{"formula": "La₃YO₆", "sg": "Ia-3, #206", "case": "(1 1 1) surface plane", "xc": "the study of adsorption in HSE06+D4 (starting from r2SCAN's structures)", "HSE06-D4 adsorption energy of OH [eV]": 0.89}
{"formula": "Sc₂GeO₅", "sg": "C2/c, #15", "case": "(1 0 -1) surface plane, slab: large", "xc": "the study of adsorption in HSE06+D4 (starting from r2SCAN's structures)", "HSE06-D4 adsorption energy of OH [eV]": 1.87}